La3B2 (P-31m, No. 162) | DFT-r2SCAN | mass per unit volume: 5.59 g/cm3 | atomization energy per atom: 4.84 eV per atom | Fermi-level density of states: 0.74 per eV per atom
FePdSnGeS4 (P2_1, No. 4) | r2SCAN+rVV10 | magnetic moment: 0.0 μ_B/atom